Computed values

Compound & Symmetry & System & Theory & Result \\
\hline
Zr₂Ta₃Ir(10-10) & P6₃/mmc & terminated by a half layer of Ir over 2 Ta & r2SCAN meta-GGA & surface energy σ 2.67 J m⁻² \\
AgCuGa2Se4 & I-4 & interstitial H, in the growth that favours it most & r2SCAN with HSE06 band edges & E_f(q = +1, EF = E_VBM) 0.94 eV; E_f(q = -1, EF = E_VBM) 3.19 eV \\
PuMoB4 & Pbam & (100) surface, ending in B (out of PuMoB2) over B, PuMoB (out of PuMoB2) and B & r2SCAN meta-GGA & surface energy σ 2.72 J m⁻² \\
β-GeS2 & P21/c & N on S's site, site 4e at 0.07 0.17 0.6 & r2SCAN+rVV10 with HSE06 band edges & 0–0 transition energy for electron capture starting from charge state 0 2.11 eV; structural relaxation energy after a defect of charge 0 captures an electron 0.55 eV; average phonon energy ⟨ħω⟩ for electron trapping at a defect of charge 0 43 meV; lower bound on the electron–phonon coupling strength (Huang–Rhys S) for electron capture at defect charge 0 12.7; classical barrier height Eb for radiationless electron capture at defect charge 0 1.12 eV; Eem (radiative e⁻ capture, initial charge 0) 1.56 eV \\